First-principles data

## TiAl3 (space group I4/mmm), Al migration by the vacancy mechanism, self-diffusion, rich limits set by the pure elements or spontaneous vacancies, ignoring other compounds
RPBE on r²SCAN geometries results
remark: the same calculation in r2SCAN missed its lab check; an upper bound; diffusion in real samples may be far faster
activation energy of diffusion with equilibrium vacancies (Ti-rich): 2.54 eV
activation energy of diffusion with equilibrium vacancies (Al-rich): 3.06 eV

## HfC (space group Fm-3m), Cu migration by the vacancy mechanism, on Hf's site, paired with a vacancy of Hf, rich limits set by the pure elements or spontaneous vacancies, ignoring other compounds
RPBE on r²SCAN geometries results
remark: the same calculation in r2SCAN missed its lab check; a lower path may be missing; diffusion in real samples may be far faster
activation energy of diffusion with equilibrium vacancies (Hf-rich): 9.36 eV
activation energy of diffusion with equilibrium vacancies (C-rich): 8.24 eV

## titanium diboride (TiB2) (space group P6/mmm), vacancy-mediated Co diffusion, substitutional on the Ti site, paired with a Ti vacancy, chemical potentials limited by the elemental phases or spontaneous vacancy formation, competing compounds neglected
optB86b-vdW on r²SCAN geometries results
remark: the same calculation in r2SCAN missed its lab check; may not be converged with the cell's size; diffusion in real samples may be far faster
activation energy of diffusion with equilibrium vacancies (Ti-rich): 10.07 eV
activation energy of diffusion with equilibrium vacancies (B-rich): 6.78 eV

## rhodium (Rh) (space group Fm-3m), vacancy-mediated Ag diffusion, substitutional on the Rh site, paired with V_Rh
PBEsol on r²SCAN geometries results
remark: the same calculation in r2SCAN missed its lab check on differences between solutes
activation energy of diffusion with equilibrium vacancies: 3.98 eV
activation energy of diffusion at a fixed vacancy concentration: 1.81 eV